First-principles data

When Mg2PdAl [P63/mmc] is calculated with optB88-vdW (remark: doubtful: it includes the strain energy of another functional's geometry), the formation energy is -0.5 eV per atom.

We ran SevenNet-l3i5+D3(BJ) (machine-learned potential) on AlInSe3 [C2/m, #12] and found that its formation energy is -0.6 eV per atom.

We ran RPA@r²SCAN on MgS3Sr2 [P-3m1, #164] and found that its formation energy is -2.2 eV per atom.

We ran HSE on In2Li2STe3 [C2, #5] (remark: doubtful: it includes the strain energy of another functional's geometry) and found that its formation energy is -0.8 eV per atom.

We ran DFT-LDA on Ge2SiTi3W3 [P-62m, #189] (remark: doubtful: it includes the strain energy of another functional's geometry) and found that its formation energy is -0.4 eV per atom.

We ran MS2 on AuLuO2 [R-3m, #166] (remark: doubtful: it includes the strain energy of another functional's geometry) and found that its formation energy is -2.3 eV per atom.

When CrH5K2 [P4/mmm, #123] is calculated with PET-OMat-S (machine-learned potential) (remark: not the ground state), the formation energy is -0.1 eV per atom.

We ran r²SCAN on Ca2HgPb [Fm-3m, #225] and found that its formation energy is -0.7 eV per atom.